ωB97M-V/SMD//B3LYP-D4 predicts that aqueous-phase Si–Br scission of SiH3-Br by the HF2⁻ ion (3 additional explicit H₂O, etchant at 1 mol L⁻¹, associative reaction path) (remark: this method missed its lab check; no saddle was found, so a constrained structure stands in for it) has a Gibbs energy at 25 °C of the second transition state, where the silicon–bromine bond breaks, referenced to infinitely separated reactants of -26.8 kJ/mol.
r²SCAN-D4/SMD//B3LYP-D4 gives the aqueous cleavage of the Si-O bond of SiF3-OH by H2PO4⁻ (3 further explicit waters, etchant at 1 mol/L, associative path) (remark: this method missed its lab check; in ωB97M-V/SMD it lies below a neighboring minimum, so is no barrier from that side) a Gibbs energy ΔG of transition state 2 (transfer of hydrogen) relative to the infinitely separated reactants at 25 °C of -1.1 kJ/mol.
ωB97M-V/C-PCM//B3LYP-D4 predicts that Si-O cleavage by aqueous HF/HCl in a Si(OSiH3)2(OH)-OSiH3 cluster representing SiO2 (3 extra explicit H2O, [preassociated etchant] = 1 M, associative mechanism) (remark: this method missed its lab check; in ωB97M-V/SMD it lies below a neighboring minimum, so is no barrier from that side) has a Gibbs energy ΔG of transition state 2 (transfer of hydrogen) relative to the infinitely separated reactants at 25 °C of 45.6 kJ/mol.
ωB97M-V/SMD//B3LYP-D4 gives aqueous-phase Si–Cl bond breaking by F⁻ attack on a Si(SiH3)3–Cl cluster representing silicon after halogen etching (2 additional explicit H₂O, etchant at 1 mol L⁻¹, associative reaction path) (remark: this method missed its lab check; no saddle was found, so a constrained structure stands in for it) a Gibbs energy at 25 °C of the second transition state, where the silicon–chlorine bond breaks, referenced to infinitely separated reactants of -39.5 kJ/mol.
ωB97M-V/SMD//B3LYP-D4 gives the breaking of the Si-O bond in a cluster model of SiO2, Si(OSiH3)(OH)2-OSiH3, on reaction with H3PO4 in the aqueous phase (no additional explicit H2O molecules, 1 mol/L etchant, associative route) (remark: this method missed its lab check; in ωB97M-V/SMD it lies below a neighboring minimum, so is no barrier from that side) a Gibbs energy at 25 °C of the second transition state, where the silicon–oxygen bond breaks, referenced to infinitely separated reactants of 59.3 kJ/mol.
LC-ωPBE-D3(BJ)/SMD//B3LYP-D4 gives F⁻-induced Ge–O bond scission in the GeO2 model cluster Ge(OH)3-OGe(OH)3 in water (no additional explicit H2O molecules, 1 mol/L etchant, associative route) (remark: this method missed its lab check; the vibrations don't confirm a saddle; with so few waters the separated reactants lie too high, so the etchant seems too reactive) a Gibbs energy at 25 °C of the second transition state, where the germanium–oxygen bond breaks, referenced to infinitely separated reactants of -7.5 kJ/mol.
r²SCAN-D4/SMD//B3LYP-D4 predicts that Si–Si bond oxidation by H2O2 in the presence of HCl in water (SiH2(OH)-SiH3 cluster model of Si) (stepwise oxidation mechanism, with 3 additional explicit waters, etchant as a preformed complex at 1 M) (remark: this method missed its lab check; in ωB97M-V/SMD it lies below a neighboring minimum, so is no barrier from that side) has a Gibbs energy ΔG of transition state 2 (transfer of hydrogen) relative to the infinitely separated reactants at 25 °C of 35.4 kJ/mol.
r²SCAN-D4/SMD//B3LYP-D4 predicts that the aqueous etch step in which water breaks the Si-H bond of Si(SiH3)2(OH)-H (cluster model for silicon) with the aid of NH3 (3 additional explicit H₂O, etchant at 1 mol L⁻¹, associative reaction path) (remark: this method missed its lab check; no saddle was found, so a constrained structure stands in for it) has a Gibbs energy at 25 °C of the second transition state, where the silicon–hydrogen bond breaks, referenced to infinitely separated reactants of 58.7 kJ/mol.